Relaxed structures from a DFT study of an As vacancy near the interface of Al2O3 on In0.5Ga0.5As(110)

They can include metastable forms and reference structures, such as a clean host or a free molecule. Learned potentials proposed many of the starting structures, and made any amorphous part.

A periodic cell (Al60As53Ga30H4In24O90, charge +1), relaxed in r2SCAN:
261
Lattice="11.849 0 0 0 12.4576 0 0.4713 -0.3127 30.4117" pbc="T T T"
As 1.607 4.133 0.224
As 1.618 8.238 0.201
As 7.352 8.275 0.197
As 1.619 12.436 0.332
As 7.808 4.163 0.442
Ga 3.068 6.185 0.519
Ga 9.066 1.927 0.661
Ga 8.894 6.472 0.675
Ga 8.926 10.054 0.731
As 7.717 12.305 0.819
Ga 2.722 2.098 0.915
Ga 2.715 10.301 0.858
H 8.523 12.312 2.102
In 0.263 8.221 2.449
In 0.209 4.125 2.454
In 6.104 4.162 2.507
In 6.048 8.203 2.485
In 0.157 12.353 2.518
As 4.417 6.158 2.612
As 10.426 6.201 2.587
As 4.399 10.253 2.643
As 10.47 2.025 2.666
As 4.434 2.12 2.666
As 10.428 10.241 2.659
In 5.828 12.404 2.716
As 7.649 4.086 4.64
As 1.733 8.204 4.636
As 7.617 8.216 4.614
Ga 3.046 2.044 4.741
Ga 8.993 2.004 4.684
As 1.667 4.102 4.701
Ga 3.109 6.132 4.692
Ga 9.025 6.164 4.658
Ga 3.066 10.291 4.728
Ga 8.971 10.297 4.672
As 1.722 12.381 4.653
As 7.587 12.391 4.699
In 6.051 4.061 6.73
In 6.042 8.193 6.717
In 11.941 8.218 6.671
As 10.348 10.303 6.723
In 0.107 12.374 6.71
In 6.03 -0.06 6.809
As 4.413 2.01 6.816
As 10.36 1.989 6.77
In 0.113 4.066 6.843
As 4.433 6.118 6.772
As 10.36 6.134 6.753
As 4.464 10.29 6.771
As 7.637 4.045 8.831
Ga 3.001 6.105 8.784
Ga 9.038 6.099 8.843
As 1.688 8.21 8.758
As 7.673 8.188 8.787
Ga 3.062 10.278 8.801
Ga 8.994 10.294 8.787
As 1.694 12.353 8.806
As 7.651 -0.066 8.87
Ga 2.991 2.009 8.854
Ga 9.043 2.005 8.87
As 1.613 4.059 9.058
As 4.472 6.096 10.777
In 6.067 8.206 10.841
In 11.915 8.19 10.8
As 10.335 10.284 10.849
In 6.023 -0.097 10.919
In 11.932 -0.089 10.86
As 4.392 1.991 10.928
In 6.07 4.013 10.933
As 10.407 6.055 10.93
As 4.454 10.268 10.851
As 10.404 2.03 10.973
In 0.268 4.05 11.457
Ga 3.353 6.532 12.846
Ga 8.88 10.296 12.841
Ga 8.965 6.111 12.93
As 1.679 8.263 12.882
Ga 3.177 10.249 12.949
As 7.531 -0.104 13.042
Ga 8.993 1.894 13.012
As 7.636 4.008 13.003
As 7.594 8.167 12.954
As 1.7 12.235 12.961
Ga 3.346 1.532 13.061
In 0.325 3.996 14.531
In 11.767 8.141 14.833
As 10.245 10.219 14.825
As 10.383 5.957 14.921
As 10.507 1.996 14.979
As 4.364 6.077 14.977
As 4.505 10.251 15.05
In 11.843 12.255 14.961
In 6.051 4.018 15.085
In 6.039 8.136 15.066
As 4.484 1.931 15.175
In 6.222 -0.13 15.359
Ga 2.527 6.335 16.628
Ga 2.757 9.941 16.759
Ga 8.942 10.238 16.909
As 1.692 12.224 16.949
Ga 2.784 1.978 16.991
As 7.922 3.779 16.986
As 1.434 4.149 17.041
Ga 9.034 5.962 17.006
As 1.071 8.207 17.074
As 7.612 8.023 17.173
Ga 9.667 1.758 17.324
As 7.856 -0.041 17.43
O 3.528 6.654 18.224
H 3.499 9.493 18.177
H 7.147 3.899 18.282
O 10.36 10.023 18.264
O 10.844 2.864 18.459
O 9.953 5.562 18.832
O 3.393 1.49 18.871
O 10.504 0.532 18.98
O 4.973 4.124 19.096
Al 11.334 4.486 19.101
Al 11.004 11.381 19.188
Al 2.118 0.162 19.299
Al 3.853 8.003 19.349
Al 3.812 5.378 19.377
Al 7.063 8.49 19.617
O 5.259 9.104 19.557
Al 9.76 9.146 19.709
O 8.075 9.921 19.658
O 0.805 11.217 19.749
O 8.785 7.705 19.855
Al 11.18 1.863 19.963
Al 4.01 2.75 19.951
O 6.289 11.623 20.06
O 2.76 4.157 20.16
Al 8.988 6.069 20.236
O 3.24 11.284 20.187
O 1.118 1.398 20.259
O 0.671 5.712 20.331
O 2.277 8.386 20.273
O 5.928 2.351 20.392
Al 6.235 4.071 20.355
O 4.544 6.651 20.391
Al 4.904 10.645 20.363
O 7.339 5.436 20.491
Al 1.912 10.122 20.517
O 11.294 8.587 20.639
O 10.932 3.641 20.738
O 10.089 10.798 20.74
Al 8.107 11.246 20.746
Al 6.318 0.731 20.76
Al 0.784 7.419 20.832
O 8.053 0.579 21.093
O 6.734 7.992 21.387
Al 1.652 4.655 21.452
Al 5.893 6.405 21.541
O 3.548 2.209 21.641
O 10.671 1.218 21.666
Al 1.864 1.829 21.789
O 5.394 4.588 21.843
O 9.818 5.971 21.851
Al 11.199 9.994 21.953
O 5.224 0.447 22.06
O 1.211 9.998 22.136
O 4.992 10.218 22.116
Al 9.017 1.449 22.227
Al 10.197 4.244 22.237
O 7.769 10.531 22.379
O 1.138 3.248 22.497
Al 6.479 9.287 22.549
O 8.74 3.181 22.602
O 2.618 5.487 22.668
O 0.564 7.092 22.652
O 1.422 0.54 22.946
Al 11.473 0.458 23.045
Al 4.814 2.012 22.979
Al 10.628 7.19 22.979
O 5.165 6.66 23.119
O 10.433 8.92 23.154
Al 4.758 11.644 23.241
Al 4.315 5.081 23.302
O 11.047 11.278 23.282
O 8.944 0.476 23.706
O 11.129 4.432 23.707
Al 1.967 9.706 23.709
O 2.882 8.22 23.811
O 6.446 2.003 23.872
Al 1.955 6.659 23.879
Al 7.961 11.425 23.94
O 4.274 3.464 24.014
O 4.083 0.78 24.145
Al 7.592 3.338 24.107
O 3.209 10.935 24.131
O 6.148 8.768 24.176
O 6.261 11.731 24.18
O 11.183 1.602 24.349
Al 0.464 3.042 24.284
Al 4.523 7.696 24.38
Al 2.343 0.611 24.48
O 6.914 4.794 24.639
O 10.123 6.759 24.608
Al 10.717 10.072 24.582
O 2.061 2.288 24.941
O 3.596 6.061 24.879
O 0.694 9.716 24.9
O 8.864 10.306 24.942
Al 9.512 1.319 25.226
Al 6.004 0.704 25.273
O 8.821 2.959 25.342
Al 11.228 5.382 25.25
O 0.904 6.44 25.365
Al 3.698 2.842 25.558
O 12.08 3.883 25.844
Al 6.551 8.547 25.896
O 2.05 -0.152 26.032
O 7.722 0.508 25.956
Al 3.324 11.075 25.971
O 7.525 7.053 26.066
Al 9.276 7.08 26.149
O 4.813 8.219 26.104
O 5.01 1.849 26.329
Al 6.849 5.354 26.275
O 4.933 11.521 26.297
O 10.772 10.363 26.357
Al 3.777 5.657 26.617
O 2.989 4.033 26.72
O 10.206 5.699 26.755
O 2.517 9.758 26.816
Al 0.65 9.989 26.76
Al 8.984 10.143 26.776
O 10.098 1.461 26.874
O 7.135 9.865 26.912
Al 8.986 3.094 27.148
O 5.368 5.486 27.06
Al 1.178 6.859 27.12
Al 1.317 3.71 27.23
O 9.451 8.416 27.283
O 2.895 7.007 27.412
O 7.73 4.352 27.474
Al 3.735 8.607 27.498
O 12.148 8.317 27.576
Al 7.918 0.381 27.725
Al 5.756 10.779 27.684
Al 1.753 0.366 27.806
O 0.944 2.023 27.816
O 0.749 5.309 27.938
O 0.494 11.504 27.957
O 9.078 11.509 27.975
Al 4.951 1.258 28.083
O 3.385 0.589 28.25
Al 11.084 1.9 28.249
O 6.278 -0.076 28.293
O 8.043 2.033 28.266
O 10.4 3.551 28.312
Al 10.862 5.251 28.346
O 4.739 9.619 28.464
Al 10.665 8.29 28.622
Al 6.95 3.362 28.847
Al 10.722 11.52 28.793
O 5.425 2.622 29.016
O 10.511 6.641 29.355
O 10.693 0.751 29.511
O 10.577 9.848 29.497
H 4.61 5.862 29.784

A periodic cell (Al60As53Ga30H4In24O90, charge -2, net moment 1 μB), relaxed in r2SCAN:
261
Lattice="11.849 0 0 0 12.4576 0 0.4713 -0.3127 30.4117" pbc="T T T"
As 1.602 4.166 0.206
As 1.598 8.298 0.205
As 7.36 8.311 0.183
As 1.613 0.033 0.342
As 7.79 4.201 0.45
Ga 3.049 6.239 0.506
Ga 9.053 1.967 0.685
Ga 8.891 6.497 0.67
Ga 8.934 10.079 0.73
As 7.71 12.336 0.816
Ga 2.719 2.147 0.943
Ga 2.702 10.352 0.882
H 8.521 12.35 2.096
In 0.202 4.176 2.446
In 6.078 4.223 2.531
In 0.249 8.276 2.472
In 6.041 8.266 2.481
In 0.146 12.415 2.542
As 4.396 6.227 2.589
As 10.41 6.252 2.584
In 5.822 -0.002 2.74
As 10.454 2.081 2.678
As 4.418 2.173 2.693
As 4.378 10.311 2.66
As 10.416 10.299 2.665
As 7.593 8.298 4.614
As 1.69 -0.006 4.681
As 7.561 0.003 4.726
Ga 8.972 2.073 4.715
As 1.646 4.177 4.679
As 7.622 4.156 4.654
Ga 3.086 6.211 4.683
Ga 8.998 6.239 4.67
As 1.696 8.28 4.662
Ga 8.957 10.372 4.696
Ga 3.021 2.113 4.787
Ga 3.04 10.363 4.765
As 4.426 6.214 6.728
In 6.012 8.298 6.736
In 11.901 8.307 6.726
In 11.933 0.004 6.771
As 10.318 2.068 6.79
In 6.025 4.138 6.772
In 11.919 4.149 6.819
As 10.313 6.22 6.753
As 4.423 10.387 6.803
As 10.303 10.399 6.756
In 6.006 0.034 6.867
As 4.375 2.093 6.859
Ga 3.025 6.184 8.764
As 1.646 8.281 8.795
As 7.61 8.299 8.809
Ga 8.906 10.419 8.831
As 1.649 -0.011 8.87
Ga 9.032 2.106 8.946
As 7.585 4.129 8.875
Ga 8.962 6.206 8.856
Ga 3.005 10.359 8.857
As 7.567 0.067 8.964
Ga 2.976 2.107 8.959
As 1.598 4.164 8.96
As 4.387 6.196 10.79
In 5.918 4.081 10.941
As 10.347 6.171 10.897
In 5.99 8.247 10.882
In 11.845 8.331 10.866
As 4.415 10.345 10.89
As 10.269 10.421 10.864
In 5.855 0.072 11.026
In 11.88 0.056 10.965
As 10.472 2.272 10.991
As 4.174 2.116 11.136
In 0.476 4.424 11.449
Ga 2.697 6.024 12.611
Ga 8.954 6.095 12.943
As 1.674 8.277 12.869
Ga 8.797 10.326 12.861
Ga 8.962 1.986 12.953
As 7.525 4.048 13.021
As 7.551 8.163 12.979
Ga 3.091 10.288 12.976
As 1.694 12.308 13.004
As 7.493 -0.037 13.064
Ga 2.754 2.08 13.369
In 0.651 3.662 14.529
As 10.523 5.787 14.836
As 4.147 6.03 14.764
In 11.758 8.075 14.782
As 10.194 10.146 14.83
As 10.488 1.977 14.908
In 11.773 12.191 14.914
In 5.885 8.033 15.027
In 5.862 4.04 15.098
As 4.471 10.236 15.069
As 4.451 1.862 15.234
In 6.201 -0.134 15.408
Ga 2.518 6.291 16.596
Ga 2.706 9.91 16.758
As 7.857 3.821 16.92
Ga 9.096 5.943 16.883
Ga 8.935 10.194 16.915
Ga 2.82 1.916 17.048
As 1.612 12.192 16.982
Ga 9.508 1.838 17.142
As 7.588 7.962 17.118
As 1.039 8.148 17.065
As 1.449 4.088 17.181
As 7.884 -0.062 17.456
O 3.564 6.614 18.181
H 3.459 9.428 18.204
H 7.274 3.896 18.323
O 10.388 9.931 18.266
O 10.722 2.707 18.406
O 9.986 5.474 18.781
O 3.434 1.401 18.929
Al 11.302 4.311 18.94
O 10.474 0.384 19.121
O 5 4.06 19.079
Al 11.067 11.283 19.166
Al 2.14 0.096 19.305
Al 3.82 5.315 19.318
Al 3.882 7.955 19.309
O 5.297 9.045 19.543
Al 7.105 8.413 19.571
Al 9.798 9.073 19.715
O 8.105 9.847 19.656
O 8.83 7.631 19.837
O 0.846 11.126 19.787
Al 11.162 1.757 19.931
Al 4.049 2.693 19.961
O 6.33 11.564 20.06
O 2.827 4.095 20.191
Al 9.047 5.991 20.188
O 3.289 11.232 20.21
O 1.126 1.333 20.254
Al 6.272 4.026 20.32
O 2.344 8.335 20.305
Al 4.949 10.581 20.348
O 5.966 2.305 20.409
O 0.779 5.708 20.415
O 4.576 6.581 20.35
O 7.385 5.38 20.479
Al 1.978 10.061 20.535
Al 6.364 0.677 20.74
O 10.974 3.575 20.661
O 11.333 8.508 20.678
Al 8.175 11.195 20.713
O 10.117 10.694 20.754
Al 0.858 7.383 20.869
O 8.089 0.522 21.112
O 6.773 7.933 21.363
Al 1.711 4.618 21.453
Al 5.923 6.353 21.503
O 10.71 1.209 21.706
O 3.579 2.149 21.659
Al 1.886 1.786 21.765
O 5.444 4.538 21.833
O 9.88 5.914 21.822
Al 11.246 9.935 21.949
O 5.284 0.404 22.061
O 5.042 10.167 22.114
Al 9.05 1.41 22.229
Al 10.278 4.186 22.182
O 1.261 9.941 22.153
O 7.813 10.479 22.362
O 1.171 3.203 22.491
Al 6.53 9.229 22.519
O 8.794 3.147 22.592
O 2.662 5.428 22.705
O 0.62 7.082 22.705
O 1.463 0.504 22.949
Al 4.864 1.969 22.965
Al 10.674 7.148 22.952
Al 11.515 0.419 23.053
O 5.202 6.62 23.092
O 10.473 8.877 23.17
Al 4.816 11.599 23.231
Al 4.367 5.035 23.286
O 11.094 11.236 23.278
O 8.984 0.437 23.715
O 11.17 4.38 23.691
Al 2.018 9.661 23.716
O 2.937 8.179 23.828
O 6.5 1.975 23.867
Al 2.003 6.621 23.887
Al 8.009 11.375 23.906
O 4.333 3.425 24.013
O 4.139 0.739 24.145
Al 7.648 3.314 24.088
O 3.262 10.893 24.13
O 6.207 8.719 24.159
O 6.317 11.695 24.183
Al 0.508 3.001 24.273
O 11.235 1.552 24.374
Al 4.58 7.648 24.37
Al 2.395 0.581 24.47
O 6.959 4.761 24.637
O 10.163 6.708 24.587
Al 10.765 10.036 24.576
O 2.112 2.257 24.939
O 3.666 6.026 24.888
O 0.744 9.683 24.907
O 8.907 10.276 24.936
Al 9.552 1.287 25.227
Al 11.272 5.341 25.23
Al 6.059 0.683 25.257
O 8.868 2.933 25.337
O 0.953 6.398 25.372
Al 3.745 2.811 25.551
O 12.128 3.848 25.835
Al 6.603 8.518 25.881
O 2.096 -0.181 26.026
O 7.761 0.504 25.969
Al 3.371 11.047 25.965
O 7.574 7.02 26.059
Al 9.327 7.046 26.129
O 4.868 8.186 26.096
O 5.056 1.818 26.322
Al 6.895 5.323 26.27
O 4.98 11.485 26.295
O 10.818 10.34 26.35
Al 3.829 5.625 26.622
O 3.035 4.003 26.72
O 10.252 5.665 26.743
O 2.568 9.727 26.813
Al 0.697 9.96 26.756
Al 9.029 10.118 26.764
O 10.133 1.441 26.879
O 7.183 9.834 26.902
Al 9.03 3.063 27.146
O 5.42 5.454 27.07
Al 1.221 6.83 27.117
Al 1.359 3.682 27.228
O 9.5 8.387 27.26
O 2.941 6.979 27.409
O 7.778 4.324 27.465
Al 3.787 8.577 27.489
O 12.19 8.289 27.567
Al 7.964 0.363 27.732
Al 5.806 10.748 27.677
Al 1.797 0.334 27.811
O 0.985 1.993 27.808
O 0.786 5.284 27.933
O 0.546 11.463 27.95
O 9.119 11.483 27.963
Al 4.996 1.227 28.073
O 3.434 0.549 28.235
O 6.323 -0.106 28.293
Al 11.126 1.872 28.256
O 8.086 2.014 28.279
O 10.443 3.526 28.311
Al 10.898 5.228 28.343
O 4.794 9.584 28.452
Al 10.704 8.271 28.614
Al 6.988 3.347 28.845
Al 10.768 11.496 28.784
O 5.464 2.6 28.994
O 10.536 6.625 29.338
O 10.741 0.709 29.495
O 10.607 9.829 29.484
H 4.566 5.921 29.745

A periodic cell (Al60As53Ga30H4In24O90, charge -2, net moment 1 μB), relaxed in r2SCAN:
261
Lattice="11.849 0 0 0 12.4576 0 0.4713 -0.3127 30.4117" pbc="T T T"
As 1.558 4.114 0.222
As 1.556 8.235 0.223
As 7.338 8.273 0.176
As 1.568 12.422 0.352
As 7.779 4.171 0.452
Ga 3.008 6.178 0.531
Ga 9.041 1.93 0.654
Ga 8.879 6.468 0.666
Ga 8.91 10.056 0.714
As 7.686 12.306 0.809
Ga 2.664 2.081 0.94
Ga 2.665 10.29 0.885
H 8.479 12.315 2.099
In 0.154 4.123 2.451
In 6.043 4.166 2.516
In 0.206 8.222 2.482
In 6.008 8.204 2.471
In 0.097 12.355 2.541
As 4.357 6.167 2.615
As 10.37 6.201 2.597
As 10.41 2.026 2.67
As 4.374 2.116 2.681
As 4.343 10.247 2.659
As 10.367 10.242 2.671
In 5.777 12.399 2.72
As 7.536 8.224 4.621
Ga 8.912 2.005 4.691
As 1.597 4.109 4.68
As 7.566 4.09 4.654
Ga 3.038 6.143 4.711
Ga 8.946 6.171 4.671
As 1.648 8.211 4.671
Ga 8.899 10.299 4.694
As 1.638 12.384 4.676
As 7.506 12.389 4.714
Ga 2.972 2.045 4.774
Ga 2.987 10.295 4.754
In 5.941 8.214 6.735
In 11.848 8.229 6.731
In 5.929 -0.056 6.838
As 4.317 2.017 6.847
As 10.255 1.991 6.764
In 5.958 4.068 6.765
In 11.858 4.074 6.807
As 4.347 6.134 6.784
As 10.253 6.146 6.761
As 4.353 10.302 6.794
As 10.238 10.31 6.76
In 11.863 12.377 6.754
As 1.596 -0.09 8.837
Ga 2.945 6.112 8.842
Ga 8.871 6.14 8.843
As 1.581 8.207 8.811
As 7.499 8.207 8.832
Ga 8.84 10.309 8.835
As 7.489 -0.054 8.926
Ga 2.926 2.02 8.95
Ga 8.902 1.996 8.869
As 7.506 4.055 8.872
Ga 2.951 10.28 8.858
As 1.531 4.074 8.953
In 11.831 -0.077 10.918
As 10.285 2.047 10.913
As 4.226 6.073 10.929
As 10.213 6.127 10.902
In 5.874 8.124 10.924
In 11.805 8.22 10.895
As 4.366 10.264 10.884
As 10.208 10.305 10.866
In 5.826 -0.017 11.015
In 5.855 4.015 10.957
As 4.157 2.018 11.099
In 11.946 4.154 11.246
Ga 2.658 5.978 12.924
As 1.608 8.215 12.918
Ga 8.743 10.286 12.872
As 1.677 12.232 12.931
Ga 8.904 1.95 12.984
As 7.454 4.002 13.041
Ga 8.869 6.074 13.002
As 7.475 8.141 12.994
Ga 3.048 10.207 12.97
As 7.441 -0.076 13.073
Ga 2.745 1.991 13.303
In 0.879 3.843 14.155
As 10.593 2.146 14.788
As 10.474 5.796 14.844
In 11.676 8.096 14.825
As 10.159 10.195 14.833
In 11.71 12.271 14.768
As 4.21 6.047 14.923
In 5.799 3.957 15.14
In 5.898 8.069 15.109
As 4.417 10.232 15.079
As 4.356 1.779 15.252
In 6.178 -0.147 15.44
Ga 2.495 6.285 16.669
Ga 2.665 9.862 16.773
As 7.834 3.851 16.902
Ga 9.067 5.986 16.878
Ga 9.491 1.905 16.984
Ga 8.942 10.234 16.957
As 1.498 12.147 16.956
Ga 2.719 2.002 17.068
As 1.34 4.106 17.089
As 0.996 8.125 17.096
As 7.613 8.012 17.158
As 7.925 0.004 17.428
O 3.54 6.657 18.238
H 3.463 9.468 18.203
O 10.468 9.996 18.219
H 7.323 3.801 18.335
O 10.628 2.638 18.391
Al 11.479 11.411 18.544
O 9.951 5.492 18.758
O 3.446 1.452 18.88
Al 11.201 4.249 18.871
O 10.573 0.251 19.13
O 5.037 4.121 19.074
Al 2.217 0.116 19.312
Al 3.855 5.366 19.362
Al 3.924 8 19.351
Al 7.178 8.518 19.592
O 5.329 9.103 19.555
O 8.137 9.978 19.576
Al 9.891 9.26 19.745
O 0.928 11.14 19.719
Al 11.167 1.678 19.898
Al 4.091 2.731 19.935
O 8.927 7.772 19.863
O 6.332 11.641 20.013
O 1.163 1.346 20.224
O 2.865 4.124 20.186
Al 9.086 6.11 20.179
O 3.333 11.302 20.226
Al 6.318 4.085 20.311
O 2.414 8.404 20.35
O 5.999 2.356 20.391
O 4.629 6.629 20.371
Al 4.988 10.646 20.357
O 7.421 5.467 20.466
O 0.863 5.797 20.456
O 11.001 3.598 20.607
Al 2.014 10.119 20.56
Al 6.414 0.724 20.726
O 11.422 8.598 20.692
Al 8.296 11.234 20.754
Al 0.918 7.459 20.902
O 10.028 10.661 20.939
O 8.137 0.576 21.09
Al 1.755 4.67 21.449
O 6.82 8.007 21.371
Al 5.986 6.412 21.508
O 3.614 2.163 21.622
O 10.74 1.241 21.689
Al 1.913 1.823 21.734
O 5.503 4.585 21.837
O 9.931 5.971 21.802
Al 11.263 9.989 21.98
O 5.365 0.461 22.077
Al 10.332 4.235 22.133
O 5.05 10.23 22.129
Al 9.085 1.458 22.22
O 1.292 10.027 22.172
O 7.774 10.554 22.386
O 1.209 3.241 22.467
Al 6.533 9.287 22.536
O 8.839 3.202 22.572
O 2.706 5.468 22.713
O 0.664 7.15 22.738
O 1.492 0.549 22.926
Al 4.894 2.021 22.938
Al 11.548 0.454 23.037
Al 10.716 7.195 22.958
O 5.246 6.672 23.095
O 10.524 8.914 23.221
Al 4.85 11.667 23.247
Al 4.413 5.083 23.285
O 11.142 11.287 23.34
O 8.997 0.489 23.709
O 11.213 4.422 23.658
Al 2.036 9.704 23.726
O 2.97 8.229 23.85
O 6.541 2.054 23.857
Al 2.039 6.661 23.896
Al 8.022 11.426 23.925
O 4.356 3.464 23.996
O 4.16 0.8 24.12
Al 7.705 3.385 24.066
O 3.261 10.963 24.138
Al 0.54 3.036 24.243
O 6.219 8.772 24.178
O 6.331 11.765 24.235
O 11.259 1.6 24.346
Al 4.611 7.688 24.381
Al 2.423 0.589 24.451
O 6.987 4.81 24.634
O 10.181 6.723 24.581
Al 10.795 10.077 24.606
O 2.129 2.274 24.926
O 3.707 6.064 24.892
O 0.781 9.72 24.94
O 8.929 10.335 24.959
Al 6.145 0.809 25.22
Al 9.597 1.339 25.21
Al 11.297 5.367 25.213
O 8.911 2.986 25.325
O 0.984 6.419 25.379
Al 3.76 2.827 25.522
O 12.146 3.872 25.813
Al 6.623 8.55 25.895
O 2.115 -0.145 26.028
O 7.801 0.576 25.968
Al 3.361 11.052 25.976
O 7.594 7.049 26.061
Al 9.349 7.063 26.124
O 4.894 8.202 26.117
O 5.073 1.832 26.307
Al 6.916 5.354 26.272
O 4.957 11.427 26.345
O 10.835 10.339 26.387
Al 3.856 5.645 26.622
O 3.057 4.021 26.7
O 10.282 5.687 26.738
Al 0.715 9.967 26.782
Al 9.044 10.134 26.78
O 10.17 1.479 26.867
O 2.577 9.74 26.852
O 7.205 9.849 26.933
Al 9.055 3.087 27.139
O 5.444 5.464 27.083
Al 1.248 6.842 27.124
Al 1.379 3.699 27.197
O 9.512 8.395 27.269
O 2.966 6.992 27.422
O 7.8 4.344 27.46
Al 3.814 8.592 27.506
O 12.207 8.293 27.587
Al 7.97 0.385 27.726
Al 5.809 10.743 27.709
Al 1.809 0.367 27.788
O 0.998 2.021 27.805
O 0.813 5.29 27.932
O 0.555 11.499 27.957
O 9.132 11.514 27.964
Al 5.003 1.234 28.059
O 6.334 -0.092 28.288
O 3.431 0.593 28.267
Al 11.141 1.901 28.259
O 8.113 2.033 28.275
O 10.455 3.55 28.32
Al 10.923 5.246 28.337
O 4.821 9.564 28.509
Al 10.715 8.275 28.619
Al 6.999 3.36 28.824
Al 10.775 11.515 28.784
O 5.479 2.612 28.969
O 10.541 6.627 29.347
O 10.728 0.741 29.503
O 10.602 9.841 29.486
H 4.535 5.861 29.78
